Calculated properties

crystal & space group & case & method & remark & result \\
\hline
Bi₂In₃SbTe₉ & Cm & freestanding sheet, N = 2 layers & HISS+SOC & doubtful & IP 5.42 eV \\
Nb2In5 & P4/mbm & (100) surface, 10.0 Å film & HSE12s+SOC & doubtful: it includes the strain energy of another functional's geometry & surface formation energy 1.43 J m⁻² \\
PtCu & I4₁/amd & (001) face, film thickness 3.8 Å & TM & - & computed electronic band gap 0.00 eV \\
CaAu2 & Imma & neutral Ca vacancy, 24-atom cell & DFT (r2SCAN) & - & mean radial shift ⟨Δr⟩ of the defect's first neighbours (negative if inward) -0.015 Å; maximum host-atom displacement Δr_max 0.149 Å \\